Simulation summary

SiO2 on unstrained Si0.75Ge0.25(001), mean line of the regular Si atoms inside the Si0.75Ge0.25 in a stack by PBEsol ΔSCF on HSE06 geometries (remark: one small model of the interface; the alloy is an ordered stand-in) → energy separation between the Si 2p core level and the Si0.75Ge0.25 VBM, after calibration to one experimental XPS peak 99.82 eV
hydrogenated amorphous SiCN with 21 atomic percent hydrogen (simulated as Si46N32C26H28), reaction Si-N + HF → Si-F + H-N of one molecule with one Si-N bond, attack at Si bearing 1 H and 3 N, on one 1.79 Å bond picked for its low-lying product, the leaving N shared by 3 Si at 89° and 120° to the bond by r2SCAN on r2SCAN+rVV10 geometries (remark: not checked against measurements; the glass is a bond-switching model; this glass's gap and easiest reactions may be those of defects) → energy of the unreacted molecule adjacent to the bond vs. the isolated molecule and guest-free glass -0.51 eV
amorphous Al2O3 with 7.2 OH per nm², reaction [C4H12NSi]* + Mo(cht)(CO)3 → [C4H12NSi]Mo(cht)(CO)2* + CO (Mo(cht)(CO)3 = tricarbonyl(cycloheptatriene)molybdenum) at a full inhibitor layer of bis(dimethylamino)dimethylsilane (bound by SiMe2(NMe2)2 + H* → SiC4H12N* + C2H7N; 1.8 per nm²), less one molecule per cell,, 1.11 nm² cell, gas at 10 Pa by transition-state theory on rev-vdW-DF2//r2SCAN+rVV10 (remark: not checked against measurements; from a constrained structure, not a true saddle; one patch of a glass that a learned potential made; the constraint may raise the top; the slab has a lower form; with estimated vibrations) → log10 of net reaction events per site per second at 150 °C, disregarding competing reactions -13.8, log10 of net reaction events per site per second at 250 °C, disregarding competing reactions -11.6, log10 of net reaction events per site per second at 350 °C, disregarding competing reactions -10.1
β-Ga2O3 (C2/m), point defect Ca_{Ga}, 1×10²⁰ defects per cm³ on octahedral gallium sites, each of charge -1, ignoring scattering by free electrons and holes by PBEsol (partly with r2SCAN force constants) + T-matrix and Boltzmann transport (remark: the same calculation in r2SCAN missed its lab check on dopants that give free carriers; the longest shear waves are probably too slow) → mean phonon-defect scattering rate at 1 THz (mass perturbation only) 0.016 ns⁻¹
Cu(111) with adsorbed NCHO by rev-vdW-DF2 (remark: this method missed its lab check) → E_f (vs. NH3(g), CH4(g), H2O(g), H2(g)) 2.44 eV
electron-impact fragmentation of IrO4 gas into the cation IrO3⁺ and the atomic anion O⁻ by B2GP-PLYP-D3(BJ)//ωB97X-D3(BJ) (remark: not checked against measurements) → Eth (thermochemical, 0 K) 11.67 eV
methylated a-SiO2 representing SiOCH, with surface densities of 2.8 nm⁻² for Si-CH3 and 1.4 nm⁻² for OH, reaction O-[C3H9Si]* + Ru(acac)2(CO)2 → O-Ru(acac)(CO)2* + [C3H9Si]acac (Ru(acac)2(CO)2 = bis(acetylacetonato)dicarbonylruthenium) at a full inhibitor layer of (dimethylamino)trimethylsilane (bound by SiMe3(NMe2) + H* → SiC3H9* + C2H7N; 0.7 per nm²), 1.45 nm² supercell, gas pressure 10 Pa by transition-state theory on rev-vdW-DF2//r2SCAN+rVV10 (remark: not checked against measurements; one patch of a glass that a learned potential made; the slab may have a lower form; with estimated vibrations) → lg(k/s⁻¹) for the reaction starting from the adsorbed state, 250 °C -21.5
gaseous cod, name: 1,5-cyclooctadiene by ωB97X-D3(BJ) → shortest C–C bond length 1.339 Å, d_max(C–C bond) 1.537 Å, minimum C-H bond length 1.097 Å, greatest internuclear distance among the carbon–hydrogen bonds 1.106 Å
non-crystalline InGaZnO4, In atom (neighbours O at 2.07, 2.08, 2.16, 2.21 and 2.29 Å; nearest metal Zn at 3.01 Å; 4.02 Å from the defect) at an O vacancy (charge +1; the missing O was bonded to 2 In and 2 Zn; nearest metals Zn at 1.9 Å, In at 2.1 Å, In at 2.4 Å, Ga at 3.0 Å and Zn at 3.4 Å) by r²SCAN (remark: not checked against measurements; a learned potential made the glass; it may ionize in a larger cell; this method's Ga and In couplings were 30 to 70% too small in two measured radicals; the isotropic part lacks core polarization; this form is never the stable one in HSE06) → isotropic hyperfine constant A_iso of ¹¹⁵In 155 MHz, principal hyperfine parameter Aii of ¹¹⁵In (smallest in magnitude) 154 MHz, A_mid(¹¹⁵In) (hyperfine principal value of intermediate magnitude) 155 MHz, largest-magnitude principal value of the ¹¹⁵In hyperfine tensor 157 MHz
a free-standing (001) film of 6 cation layers cut from polar orthorhombic (Pca21) ZrO2, polar axis c, with 2 × (O added as a peroxide) on each face per 27 Å² cell, faces named by its polarization as cut by HSE06 on r2SCAN+rVV10 geometries (remark: not checked against measurements; the film left that phase as it relaxed, and what it became depends on the search; rough, as the bare film leaves this phase) → oxygen adsorption energy E_ads per adatom in the peroxo configuration, with respect to the clean film and O2 (exothermic if negative) 0.266 eV
SiCl2F(ads) on the mixed Mo–Si termination of tetragonal MoSi2(110) by rev-vdW-DF2 → net charge of the adsorbed species by Bader analysis -0.64 e, adsorbate-induced work function change, one adsorbate per 1.25 nm² 0.56 eV, highest harmonic vibrational frequency of the adsorbate 830 cm-1
TiAl3 (I4/mmm), point defect Co_{Al}, lowest-energy inequivalent site, rich limits bounded by the elemental phases or spontaneous vacancy formation, competing compounds not considered by PBEsol on r2SCAN geometries (remark: not checked against measurements) → solution energy of Co under Ti-rich conditions, relative to bulk Co 0.35 eV, solution energy of Co under Al-rich conditions, relative to bulk Co 0.89 eV
reaction of the adsorbed tetramethylethylenediamine complex Ni(tmeda)Cl2 with adsorbed AlI2 to yield the adsorbates Ni(tmeda)Cl and AlClI2 on NiAl(110) terminated by aluminum and nickel, tmeda: tetramethylethylenediamine by harmonic transition-state theory on optB88-vdW//rev-vdW-DF2 (remark: the same calculation in rev-vdW-DF2 missed its lab check on barriers; further bonds break past the saddle) → common logarithm of the rate constant of the forward reaction in s⁻¹ per site, at 200 °C and unit coverages 13.0, common logarithm of the rate constant of the forward reaction in s⁻¹ per site, at 300 °C and unit coverages 13.0, common logarithm of the rate constant of the forward reaction in s⁻¹ per site, at 400 °C and unit coverages 13.0
Si2CN4 (Aea2), Gd on Si's site by HSE06 (remark: the carriers may be the host's own; a charge may not be stable; not checked against measurements) → maximum stable charge state, q_max 3 e
4H-SiC (P63mc), point defect Pd_{Si}, substitutional site 2b, coordination number 4 with C ligands, mean bond length at the site 1.89 Å by DD-RSH-CAM (remark: less sure for a partly filled d or f shell) → double acceptor level (-/2-) above Ev 2.71 eV, double acceptor level (-/2-) below Ec 0.62 eV
perovskite SrTiO3 with 1 La for Sr and 1 N for O in 8 formula units, lowest arrangement found, stress-free, space group C2, pseudocubic axes a ≤ b ≤ c by LDA (remark: not checked against measurements) → a-axis length 3.841 Å, lattice parameter b 3.841 Å, c-axis lattice constant 3.893 Å, formula-unit volume 57.43 Å^3, average M–X–M angle between connected octahedra 168.7 °, maximum lattice angle deviation from 90° 0.1 °